Calculations on As₇Ga₈Sb (space group F4̄3m, no. 216) with r2SCAN yield a volume of 23 A^3/atom.
Calculations on BaCuSF (barium copper sulfur fluoride) (space group P4/nmm, no. 129) with HSE06 yield a theoretical Eg of 2.8 eV. When BaCuSF (P4/nmm) is measured, the band gap is 3.2 eV (298 K, bulk sample, undoped).
With r²SCAN+U+rVV10, we obtain for Co₃Mn₄O₁₄ (space group R3, no. 146) a volume of 10 A^3/atom.
With r²SCAN+D4, we obtain for Bi₂C₂Sc₂Zr (space group R3̄m, no. 166) an exfoliation energy (E_exf) of 19.6 meV/Å².
With r2SCAN, we obtain for As₁₆Fe₇Mo (space group P2/m, no. 10) (remark: the magnetic order is undecided) a largest local moment of 1.82 μB, a saturation magnetization of 0.00 T and a Fermi-level spin polarization magnitude of 0.00 %.
With HSEsol, we obtain for Ag₁₆Al₇B₈BiSe₃₂ (space group P4̄, no. 81) an E_f of -0.4 eV per atom.
With HSE06, we obtain for F₈NbNi (space group P2/c, no. 13) a theoretical Eg of 2.2 eV.
Calculations on quartz (silica) (space group P3₂21, no. 154) with HSE06 yield a theoretical Eg of 7.8 eV. As measured, it has a band gap of 9.0 eV (quartz, approximate).
Calculations on SrBi2Se4 (space group Pnma) with r²SCAN+rVV10 yield an E_f of -1.0 eV per atom.
Calculations on N₅Sc₃Ti₃ (space group C2/m, no. 12) with r2SCAN yield an E_f of -1.9 eV per atom.
With HSE06, we obtain for GdLu₇Mo₁₂O₄₈ (space group P1, no. 1) a theoretical Eg of 5.0 eV.
Calculations on B1 lutetium nitride with HSE06 yield a theoretical Eg of 0.8 eV. When LuN (Fm-3m) is measured, the band gap is 1.6 eV (rock-salt).
Calculations on BeAl14SiC12 (space group Cm) with SCAN yield a volume of 11 A^3/atom.
With r2SCAN, we obtain for the (121) surface of ScNi3 (space group Pmc21) a γ_surf of 2.1 J m⁻².
With r2SCAN, we obtain for ClLa₄O₈PSi₂ (space group P2₁/m, no. 11) a rigidity modulus of 48 GPa and an elastic modulus of 118 GPa.
With r2SCAN, we obtain for NdCo4B (space group P6/mmm) (remark: 4f levels left out) a theoretical Eg of 0.0 eV.
Calculations on As₂Ga₂In₂O₁₁ (space group P321, no. 150) with r²SCAN+rVV10 yield a volume of 12 A^3/atom.
Calculations on LiCu3O4 (space group P2/m) with r2SCAN (remark: the magnetic order is undecided) yield a net magnetization of 0.0 μ_B/atom.
With r2SCAN, we obtain for the (123) facet of As₄Be₂SiSn (space group I4̄, no. 82) (remark: may be polar) a γ_surf of 1.0 J m⁻².
Calculations on the (112̄1) facet of GaMgRh₂ (space group P6₃/mmc, no. 194) with r2SCAN yield a γ_surf of 1.6 J m⁻².
Calculations on LaNi₈P₂₄ (space group Pm3̄, no. 200) with r2SCAN yield a volume of 15 A^3/atom.
Calculations on Ga₃InO₂₀Zn₁₄ (space group P2₁/m, no. 11) with r2SCAN yield an E_f of -1.7 eV per atom.
With r2SCAN, we obtain for Sr2Th3Hf5N10 (space group C2/m) a theoretical density of 11.21 g/cm3, an atomization energy per atom of 6.76 eV per atom and a N(EF) of 0.27 per eV per atom.
Calculations on Fe₄GeNi₁₅ (space group Cm, no. 8) with r2SCAN yield a theoretical density of 8.94 g/cm3, a decomposition energy (negative if stable) of 36 meV per atom, an atomization energy per atom of 4.73 eV per atom and a N(EF) of 0.61 per eV per atom.
Calculations on Cs₂Ge₂Pt (space group Cmcm, no. 63) with r²SCAN+rVV10 yield an E_f of -0.2 eV per atom.
Calculations on CuMo₃S₈V (space group Pnnm, no. 58) with r2SCAN yield a theoretical density of 4.70 g/cm3, a decomposition energy (negative if stable) of 45 meV per atom and an atomization energy per atom of 4.69 eV per atom.
With r2SCAN, we obtain for the (11̄1) facet of CaLiLu₃₁O₄₆ (space group P1, no. 1) (remark: may be polar) a γ_surf of 1.1 J m⁻².
With HSE06, we obtain for thortveitite-type magnesium pyroarsenate (space group C2/m, no. 12) a theoretical Eg of 5.5 eV.
Calculations on Hf₃In₂N₂ (space group R3̄m, no. 166) with r2SCAN yield a theoretical density of 11.49 g/cm3, a decomposition energy (negative if stable) of 98 meV per atom, an atomization energy per atom of 5.90 eV per atom and a N(EF) of 0.52 per eV per atom.
Calculations on Bi₂Mg₆O₉ (space group Aem2, no. 39) with r²SCAN+U yield a net magnetization of 0.0 μ_B/atom.
With r2SCAN, we obtain for B2SO6 (space group P21/c) a B0 of 28 GPa.
Calculations on the oxygen vacancy in HfSiO₄ (hafnium silicate) (space group I4₁/amd, no. 141) with the study of a defect (r²SCAN, against HSE06's band edges) yield an energy of formation of the defect with the Fermi energy at the gap centre, in the growth limit that favours it of 1.52 eV.